Simulation summary

crystal & space group & observed & theory & remark & enthalpy of formation [eV atom⁻¹] \\
\hline
MgZnCdO3 & P1 & - & SOGGA & - & -1.7 \\
chalcopyrite CdGeAs2 & - & formation enthalpy -64.8 kJ/mol & vdW-DF3-opt1 & - & 0.0 \\
AgPt3Cu2Al2 & Fmmm & - & hybrid DFT (HSE06) & - & -0.6 \\
WMo3N4 & Cmm2 & - & hybrid DFT (HSE06) & - & -0.2 \\
Ti2Ta5W & C2 & - & SevenNet-l3i5 (machine-learned potential) & - & 0.0 \\
Mg2SiTe4 & I-42m & - & PET-MAD-S 1.6+D3(BJ) (machine-learned potential) & - & -0.6 \\
Cd8S6SeTe & R3m & - & DFT-LDA & doubtful: it includes the strain energy of another functional's geometry & -0.6 \\
Ti4SiC2Sb & P-6m2 & - & DFT (r2SCAN) & - & -0.8 \\
SrCaNI & P-3m1 & - & DFT (r2SCAN) & - & -1.4 \\
Zn3Ge5 & R-3m & - & AM05 & doubtful: it includes the strain energy of another functional's geometry & 0.2 \\
AgIn2AsS2 & I-4m2 & - & SevenNet-0 (machine-learned potential) & - & -0.3 \\
InGaAlBN4 & I-4 & - & DFT (r2SCAN) & - & -0.6 \\
InGa2AlSb4 & I-4 & - & DFT-LDA & - & -0.1 \\
Rb4MgP2 & R-3m & - & r2SCAN-L & - & -0.4 \\
Cd4MgZnSe5Te & Cm & - & AM05 & doubtful: it includes the strain energy of another functional's geometry & -0.6 \\
HfTiGeSi3 & C2 & - & r2SCAN+D3(BJ) & - & -0.5 \\
SnTe2 & I4/mmm & - & hybrid DFT (HSE06) & doubtful: it includes the strain energy of another functional's geometry & -0.1 \\
K2HSI & P2_1/m & - & vdW-DF3-opt1 & - & -1.2 \\
CdHg2In3Sb3O3 & Cm & - & MACE-MPA-0 (machine-learned potential) & - & -0.4 \\
KIrO2 & P63/mmc & - & MS2 & doubtful: it includes the strain energy of another functional's geometry & -0.9 \\
Na2BaSnBr6 & R3 & - & DFT (r2SCAN) & - & -1.8 \\
RbIrS2 & R-3m & - & RPA@r2SCAN & - & -0.9 \\
Hg5S2Se3 & I-4m2 & - & DFT (r2SCAN) & - & -0.2 \\
Zr2Nb2CN3 & P4mm & - & BLYP & doubtful: it includes the strain energy of another functional's geometry & -1.2 \\